Computed values

| Crystal | Symmetry | System | Theory | Remark | Result |
|---|---|---|---|---|---|
| gas-phase reaction SnH3(NEtMe) → SnH2 + HNEtMe | - | - | ωB97M-V//PBE0-D3(BJ) | not checked against measurements | ΔH‡ (298 K), one step 188.8 kJ/mol; Gibbs free energy of activation at 298 K and 1 bar (one step) 188 kJ/mol; Gibbs free energy of activation at 500 K and 1 bar (one step) 189 kJ/mol; Gibbs free energy of activation at 700 K and 1 bar (one step) 189 kJ/mol |
| amorphous indium gallium zinc oxide with an atomic ratio of In:Ga:Zn = 3:2:1 | - | 12 Zn atoms, defect-free, quenched sample 1 | HSE06 on r2SCAN geometries | such values missed their lab check; a learned potential made the glass | absolute zinc-67 quadrupolar coupling C_Q averaged over all zinc atoms 21.8 MHz; magnitude of the ⁶⁷Zn quadrupole coupling constant C_Q averaged over the 8 atoms with 4 O nearest neighbors 23.5 MHz; magnitude of the ⁶⁷Zn quadrupole coupling constant C_Q averaged over the 4 atoms with 5 O nearest neighbors 18.3 MHz |
| Si1 Zr1 | Cmcm | V$_{\mathrm{Si}}$ | PBEsol + transition-state theory with r2SCAN vibrations | the same calculation in r2SCAN missed its lab check on diffusion in compounds | log₁₀ of the defect's own diffusivity parallel to a (cm²/s, not multiplied by defect concentration) at 300 °C -34.7 |
| 3-layer stack of BN in Ab Bc Cb stacking | - | sites lettered from the bottom, anions in capitals | rev-vdW-DF2 | not checked against measurements | vacuum-aligned VBM (upper-side vacuum) -5.900 eV; CBM energy referenced to the top-surface vacuum level -1.700 eV |